{"formula": "vacuum-separated HfO2 (-101) slab containing 8 cation layers and constructed from the monoclinic structure (space group P21/c)", "case": "1 O replaced by NH on each surface per 35 Å² cell", "xc": "one-shot HSE06 on r2SCAN+rVV10 orbitals and geometries", "remark": "not checked against measurements", "surface formation energy (mean of both faces, relative to the crystal and free NH3 and H2O at 0 K) [J m⁻²]": 1.88, "excess energy over the bulk monoclinic (P21/c) polymorph and free NH3 and H2O molecules at 0 K [meV per cation]": 509.2, "ΔE per O → NH substitution vs. the bare slab (NH3 in, H2O out, negative if favorable) [eV]": 0.886}
{"formula": "free-standing (111) slab of polar orthorhombic (Pca21) Hf0.5Zr0.5O2 with 5 cation layers", "case": "spontaneous polarization along c, Hf and Zr on alternating atomic planes, positive surface decorated with F⁻ and negative surface with H⁺, each at 1 per 45 Å²", "xc": "PBEsol on r2SCAN+rVV10 geometries", "remark": "not checked against measurements", "surface formation energy (mean of both faces, relative to the crystal and free HF at 0 K) [J m⁻²]": 0.89, "energy measured from the monoclinic (P21/c) bulk and a reservoir of free HF at 0 K [meV per cation]": 306.8, "parent-crystal ΔE vs. bulk monoclinic (P21/c) [meV per cation]": 55.2, "adsorption energy ΔE_ads of HF on the bare slab, normalized per pair of surface charges added (negative if stabilizing) [eV]": -2.619}
{"formula": "Al3Ni2(10-11) surface", "sg": "#164", "case": "outer planes as cut: Ni/Ni/Al/Al2 at depths of 0.0/0.1/1.4/1.5 Å, axes: 4.0 × 4.0 × 4.9 Å", "xc": "rev-vdW-DF2", "remark": "not checked against measurements", "surface formation energy (at mid-range chemical potentials) [J m⁻²]": 2.99, "surface formation energy (Al-poor limit) [J m⁻²]": 2.78, "surface formation energy (Al-rich limit) [J m⁻²]": 3.20}
{"formula": "unsupported slab model of β-Ga2O3(010) built from 10 cation layers of the C2/m crystal", "case": "indexing cell 12.2 Å × 3.0 Å × 5.8 Å, HF uptake of 7 per 69 Å² per side", "xc": "r2SCAN+rVV10", "remark": "not checked against measurements", "surface formation energy (mean of both faces, relative to the crystal and free HF at 0 K) [J m⁻²]": -1.05, "energy relative to the bulk β (C2/m) phase and free HF at 0 K [meV per cation]": -225.9, "E_ads per HF on the clean slab (negative if exothermic) [eV]": -1.743}